{"compound": "cuprostibite (Cu2Sb)", "system": "biaxially strained by -0.75% in the (001) plane", "lab value": "unstrained Cu2Sb (P4/nmm): band gap 0 eV (a metal, no gap)", "method": "PBE+rVV10L", "calculated VBM–CBM gap [eV]": 0.00}
{"compound": "Mg2SnGeO6", "space_group": "R3", "method": "PBE", "volume [Å3/atom]": 10.9}
{"compound": "B2HfV", "space_group": "Pmn21", "system": "+0.75% shear deformation between [001] and [010]", "method": "PBEsol", "calculated VBM–CBM gap [eV]": 0.00}
{"compound": "FeO6SbSr3", "space_group": "R-3c", "method": "PBE+U", "ΔH_f [eV per atom]": -2.44}
{"compound": "WReO6", "space_group": "P4/mmm", "method": "PET-OMat-S (machine-learned potential)", "remark": "without LO-TO splitting", "maximum zone-center phonon frequency (no LO-TO splitting) [1/cm]": 884}
{"compound": "Cr3NZn", "space_group": "Pm-3m", "method": "PBEsol", "volume [Å3/atom]": 10.7}
{"compound": "beta-Sn", "system": "biaxially strained by -3% in the (001) plane", "method": "PBE+SOC", "electronic density of states near the Fermi level (within about 0.2 eV) [states/eV per atom]": 0.463, "average v_F [10⁵ m/s]": 12.24}
{"compound": "ScTaO4", "space_group": "P-4m2", "method": "GW (G₀W₀@PBE)", "calculated VBM–CBM gap [eV]": 3.98}
{"compound": "MgZn4O5", "space_group": "C2/m", "system": "-1.5% biaxial strain in the (001) plane", "method": "rigid-ion Morse (force field)", "volume [Å3/atom]": 9.0}
{"compound": "Mo3ReS5Se3", "space_group": "P3m1", "system": "uniaxially strained by -1.2% along [11-20]", "method": "r2SCAN+D3(BJ)", "a-axis length [angstrom]": 3.207, "c-axis lattice parameter [angstrom]": 25.16, "ρ [g/cm3]": 6.501, "average nearest-neighbour interatomic distance [angstrom]": 2.434, "distance from rhenium to the closest atom in its first coordination shell [angstrom]": 2.362, "maximum distance from Re to its first-shell neighbors [angstrom]": 2.559}
{"compound": "Hf2O8VZr", "space_group": "Cmmm", "system": "biaxially strained by -3.6% in the (001) plane", "method": "r2SCAN", "largest single-site spin moment (m_max) [μ_B]": 0.988, "avg. in-plane stress (+ = tension) [GPa]": -14.66}
{"compound": "Ba2ISb", "space_group": "P4/mmm", "method": "PBE", "remark": "without LO-TO splitting", "maximum zone-center phonon frequency (no LO-TO splitting) [1/cm]": 108}
{"compound": "nitratine (NNaO3)", "space_group": "R-3c", "system": "at 8 GPa", "method": "PBEsol+D3(BJ)", "remark": "doubtful", "reciprocal of the direction-averaged inverse hole effective mass [m0]": 6.589}
{"compound": "NaSn3", "space_group": "Pm-3m", "method": "PBEsol", "lowest ω_opt(Γ) (< 0 if imaginary) [1/cm]": 57.21}
{"compound": "ZrTaTi2Si4", "space_group": "Cmmm", "system": "-1.5% biaxial strain in the (001) plane", "method": "PBEsol", "electronic density of states near the Fermi level (within about 0.2 eV) [states/eV per atom]": 0.558, "total energy per atom referenced to zero strain [meV per atom]": 2.358, "avg. in-plane stress (+ = tension) [GPa]": -1.657}
{"compound": "LuNbSe4", "space_group": "P-6m2", "system": "biaxially strained by +1% in the (0001) plane", "method": "PBE+D3(BJ)", "electronic density of states near the Fermi level (within about 0.2 eV) [states/eV per atom]": 1.121, "total energy per atom referenced to zero strain [meV per atom]": 2.101, "avg. in-plane stress (+ = tension) [GPa]": 1.173}
{"compound": "Mo2S8TiW", "space_group": "P-6m2", "method": "GFN1-xTB (tight binding)", "remark": "doubtful: it relaxed to a cell whose proportions differ from the given one's by over 8%", "elastic stiffness coefficient c33 [GPa]": 82.66, "elastic stiffness coefficient c44 [GPa]": 4.37, "Poisson's ratio (Voigt–Reuss–Hill average)": 0.327}
{"compound": "ordered ZrGe0.5Si0.5O4", "space_group": "I-4", "system": "uniaxially strained by +2.4% along [110]", "method": "MACE-MPA-0+D3(BJ) (machine-learned potential)", "volume [Å3/atom]": 10.5}
{"compound": "CSi9", "space_group": "Cm", "system": "uniaxially strained by -3.6% along [001]", "method": "r2SCAN", "volume [Å3/atom]": 17.4}
{"compound": "Al4CoNi2Rh", "space_group": "Fmm2", "method": "PET-OMat-S (machine-learned potential)", "volume [Å3/atom]": 12.4}
{"compound": "ordered KTa0.5Nb0.5O3", "space_group": "R3m", "method": "LDA", "calculated E_g^dir [eV]": 1.822}
{"compound": "OsS6Sr2Ti", "space_group": "I4/m", "method": "MACE-MPA-0 (machine-learned potential)", "bulk modulus B [GPa]": 78}
{"compound": "ZnSnN2", "space_group": "Pca21", "method": "PBE", "volume [Å3/atom]": 14.1}
{"compound": "Au3Co2In3", "space_group": "P3m1", "system": "uniaxially strained by +3% along [0001]", "method": "rVV10", "calculated VBM–CBM gap [eV]": 0.00}